Computed values

cubic GaAs, gallium vacancy adjacent to boron incorporated on the gallium sublattice, charge 0, spin 3/2, about Cs symmetry, nucleus: As with 4 Ga at 2.45 to 2.47 Å, 8.35 Å from the atom with the most spin by PBEsol on HSE06 geometries (remark: the ground state is unsure; not a gapped ground state in this method; the isotropic part lacks core polarization; in a test radical the isotropic part was over 25% off the all-electron value) → isotropic ⁷⁵As hyperfine coupling a 9.59 MHz, axial ⁷⁵As hyperfine coupling b (A∥ = a + 2b) 5.21 MHz